Computed values

| Compound | Symmetry | Theory | Result |
|---|---|---|---|
| SrLi4N2 | I4_1/amd, no. 141 | PET-OMAD-S (machine-learned potential) | shear modulus (Hill average) 34.50 GPa; Young's modulus (Hill average) 86.03 GPa; elastic constant C11 151.6 GPa; elastic constant C12 9.85 GPa; elastic constant C13 11.30 GPa; elastic constant C33 141.6 GPa |
| A15 AuTi3 | - | PET-OMAD-S (machine-learned potential) | shear modulus (Hill average) 75.35 GPa; Young's modulus (Hill average) 190.6 GPa; elastic constant C11 240.5 GPa; elastic constant C12 82.31 GPa; elastic constant C44 72.93 GPa; Poisson's ratio (Hill average) 0.265 |
| PtSr2TeO6 | C2/m, no. 12 | DFT-PBEsol | shear modulus (Hill average) 45.55 GPa; Young's modulus (Hill average) 121.7 GPa; Poisson's ratio (Hill average) 0.335; longitudinal speed of sound in a polycrystal 5.065 km/s; transverse speed of sound in a polycrystal 2.522 km/s |
| SnCu2Ag2 | I4mm, no. 107 | MACE-MPA-0 (machine-learned potential) | shear modulus (Hill average) 13.03 GPa; Young's modulus (Hill average) 37.09 GPa; elastic constant C11 89.73 GPa; elastic constant C12 85.57 GPa; elastic constant C13 75.24 GPa; elastic constant C33 80.76 GPa |
| PbMo3 | Pm-3n, no. 223 | PET-OMAD-S (machine-learned potential) | shear modulus (Hill average) 94.10 GPa; Young's modulus (Hill average) 246.7 GPa; elastic constant C11 399.9 GPa; elastic constant C12 126.1 GPa; elastic constant C44 72.92 GPa; Poisson's ratio (Hill average) 0.311 |
| Co3Ni2Ag | P4/mmm, no. 123 | MACE-MPA-0 (machine-learned potential) | shear modulus (Hill average) 83.31 GPa; Young's modulus (Hill average) 216.3 GPa; elastic constant C11 325.8 GPa; elastic constant C12 72.03 GPa; elastic constant C13 138.3 GPa; elastic constant C33 261.9 GPa |
| LiSeSbS | Pm, no. 6 | DFT-PBEsol | shear modulus (Hill average) 14.79 GPa; Young's modulus (Hill average) 39.45 GPa; Poisson's ratio (Hill average) 0.334; longitudinal speed of sound in a polycrystal 3.622 km/s; transverse speed of sound in a polycrystal 1.810 km/s; elastic Debye temperature 215.6 K |
| Ca4Se2BrCl3 | Cm | DFT-PBEsol | shear modulus (Hill average) 8.95 GPa; Young's modulus (Hill average) 21.82 GPa; Poisson's ratio (Hill average) 0.219; longitudinal speed of sound in a polycrystal 2.881 km/s; transverse speed of sound in a polycrystal 1.728 km/s |
| CaOBr | C2/m, no. 12 | MACE-MPA-0+D3(BJ) (machine-learned potential) | shear modulus (Hill average) 11.03 GPa; Young's modulus (Hill average) 28.08 GPa; Poisson's ratio (Hill average) 0.273 |
| InCu2Au3 | P-6m2, no. 187 | PET-OMat-S (machine-learned potential) | shear modulus (Hill average) 18.27 GPa; Young's modulus (Hill average) 51.81 GPa; elastic constant C11 111.3 GPa; elastic constant C12 93.50 GPa; elastic constant C13 101.9 GPa; elastic constant C33 155.1 GPa |
| Co2CuAl | I4/mmm | EAM (force field) | shear modulus (Hill average) 34.16 GPa; Young's modulus (Hill average) 91.31 GPa; elastic constant C11 114.3 GPa; elastic constant C12 85.97 GPa; elastic constant C13 80.81 GPa; elastic constant C33 115.0 GPa |
| AlSnSe2 | I4/mcm | MACE-MPA-0 (machine-learned potential) | shear modulus (Hill average) 21.89 GPa; Young's modulus (Hill average) 53.86 GPa; elastic constant C11 69.84 GPa; elastic constant C12 30.36 GPa; elastic constant C13 4.79 GPa; elastic constant C33 80.48 GPa |
| Rh3Si | P4/mmm, no. 123 | MACE-MPA-0 (machine-learned potential) | shear modulus (Hill average) 95.57 GPa; Young's modulus (Hill average) 253.1 GPa; elastic constant C11 379.1 GPa; elastic constant C12 160.8 GPa; elastic constant C13 181.3 GPa; elastic constant C33 350.7 GPa |
| Zn6S3Se2Te | P-4m2 | PET-OMat-S (machine-learned potential) | shear modulus (Hill average) 28.46 GPa; Young's modulus (Hill average) 73.49 GPa; elastic constant C11 106.7 GPa; elastic constant C12 23.98 GPa; elastic constant C13 46.35 GPa; elastic constant C33 81.37 GPa |
| Fe8Co | I4/mmm, no. 139 | PET-OMat-S (machine-learned potential) | shear modulus (Hill average) 77.69 GPa; Young's modulus (Hill average) 157.4 GPa; elastic constant C11 205.4 GPa; elastic constant C12 -94.04 GPa; elastic constant C13 43.95 GPa; elastic constant C33 91.36 GPa |
| Cu2Ga2SeSTe2 | C2 | SevenNet-l3i5 (machine-learned potential) | shear modulus (Hill average) 21.18 GPa; Young's modulus (Hill average) 56.51 GPa; highest zone-centre vibration of the computed cell 282.4 cm⁻¹; energy of mixing from CuGaSTe and CuGaSeTe in the I212121 structure -2.566 meV/atom; Poisson's ratio (Hill average) 0.334; longitudinal speed of sound in a polycrystal 3.972 km/s |
| AlInBaTe4 | P4/nbm, no. 125 | MACE-MPA-0 (machine-learned potential) | shear modulus (Hill average) 12.03 GPa; Young's modulus (Hill average) 29.60 GPa; elastic constant C11 28.15 GPa; elastic constant C12 10.01 GPa; elastic constant C13 10.10 GPa; elastic constant C33 54.42 GPa |
| Al3GaAs3Sb | R3m, no. 160 | PET-OMAD-S (machine-learned potential) | shear modulus (Hill average) 34.10 GPa; Young's modulus (Hill average) 86.32 GPa; elastic constant C11 113.3 GPa; elastic constant C12 38.69 GPa; elastic constant C13 31.84 GPa; elastic constant C33 121.0 GPa |
| GaNi5As | P4/mmm, no. 123 | SevenNet-l3i5 (machine-learned potential) | shear modulus (Hill average) 48.64 GPa; Young's modulus (Hill average) 133.0 GPa; elastic constant C11 223.9 GPa; elastic constant C12 125.4 GPa; elastic constant C13 152.3 GPa; elastic constant C33 189.5 GPa |
| NiPSe | Pmn21 | MACE-MPA-0 (machine-learned potential) | shear modulus (Hill average) 55.13 GPa; Young's modulus (Hill average) 140.7 GPa; Poisson's ratio (Hill average) 0.276; longitudinal speed of sound in a polycrystal 5.505 km/s; transverse speed of sound in a polycrystal 3.061 km/s; elastic Debye temperature 403.9 K |
| Zn3Cd2HgTe6 | P3m1, no. 156 | PET-OMat-S (machine-learned potential) | shear modulus (Hill average) 16.13 GPa; Young's modulus (Hill average) 42.20 GPa; elastic constant C11 60.46 GPa; elastic constant C12 24.77 GPa; elastic constant C13 22.31 GPa; elastic constant C33 70.96 GPa |
| ordered BeAs0.5P3.5 | P1, no. 1 | DFT-PBEsol | shear modulus (Hill average) 40.55 GPa; Young's modulus (Hill average) 98.22 GPa; Poisson's ratio (Hill average) 0.211; longitudinal speed of sound in a polycrystal 6.061 km/s; transverse speed of sound in a polycrystal 3.668 km/s |
| Ti3Ga5 | Pmmm | MACE-MPA-0 (machine-learned potential) | shear modulus (Hill average) 63.52 GPa; Young's modulus (Hill average) 160.9 GPa; Poisson's ratio (Hill average) 0.267; longitudinal speed of sound in a polycrystal 5.558 km/s; transverse speed of sound in a polycrystal 3.136 km/s; elastic Debye temperature 413.7 K |
| V2Si | I4/mcm | SevenNet-l3i5 (machine-learned potential) | shear modulus (Hill average) 78.21 GPa; Young's modulus (Hill average) 207.4 GPa; elastic constant C11 272.1 GPa; elastic constant C12 149.5 GPa; elastic constant C13 156.7 GPa; elastic constant C33 324.1 GPa |
| ZrLuN2 | R-3m, no. 166 | MACE-MPA-0 (machine-learned potential) | shear modulus (Hill average) 161.6 GPa; Young's modulus (Hill average) 387.0 GPa; elastic constant C11 430.0 GPa; elastic constant C12 105.8 GPa; elastic constant C13 106.8 GPa; elastic constant C33 421.7 GPa |
| Cu2CaBaAsP | C2/m, no. 12 | MACE-MPA-0 (machine-learned potential) | shear modulus (Hill average) 38.01 GPa; Young's modulus (Hill average) 93.31 GPa; Poisson's ratio (Hill average) 0.227; longitudinal speed of sound in a polycrystal 4.553 km/s; transverse speed of sound in a polycrystal 2.705 km/s; elastic Debye temperature 318.9 K |
| YFeOSe2 | C2/m | SevenNet-0 (machine-learned potential) | shear modulus (Hill average) 31.49 GPa; Young's modulus (Hill average) 84.66 GPa; highest zone-centre vibration of the computed cell 490.6 cm⁻¹; Poisson's ratio (Hill average) 0.344; longitudinal speed of sound in a polycrystal 4.684 km/s; transverse speed of sound in a polycrystal 2.284 km/s |
| Ta4Ti2N3 | Cm, no. 8 | PET-OMAD-S (machine-learned potential) | shear modulus (Hill average) 125.0 GPa; Young's modulus (Hill average) 319.3 GPa; Poisson's ratio (Hill average) 0.277; longitudinal speed of sound in a polycrystal 5.692 km/s; transverse speed of sound in a polycrystal 3.162 km/s; elastic Debye temperature 449.3 K |
| BeAl2SiN4 | I-42m | DFT-PBEsol | shear modulus (Hill average) 136.7 GPa; Young's modulus (Hill average) 337.3 GPa; elastic constant C11 312.0 GPa; elastic constant C12 154.0 GPa; elastic constant C13 158.1 GPa |
| AlCuPt2 | Pmmm, no. 47 | PET-MAD-S 1.6 (machine-learned potential) | shear modulus (Hill average) 78.11 GPa; Young's modulus (Hill average) 204.9 GPa; energy relative to the I4/mmm structure 26.24 meV/atom; Poisson's ratio (Hill average) 0.311; longitudinal speed of sound in a polycrystal 4.446 km/s; transverse speed of sound in a polycrystal 2.326 km/s |
| AlPd5 | C2/m, no. 12 | PET-MAD-S 1.6 (machine-learned potential) | shear modulus (Hill average) 43.55 GPa; Young's modulus (Hill average) 120.3 GPa; Poisson's ratio (Hill average) 0.381; longitudinal speed of sound in a polycrystal 4.628 km/s; transverse speed of sound in a polycrystal 2.030 km/s; elastic Debye temperature 278.9 K |
| ordered Mg0.2Cd0.8Se | R3m, no. 160 | PET-OMAD-S (machine-learned potential) | shear modulus (Hill average) 13.94 GPa; Young's modulus (Hill average) 38.26 GPa; elastic constant C11 72.98 GPa; elastic constant C12 40.56 GPa; elastic constant C13 36.09 GPa; elastic constant C33 76.71 GPa |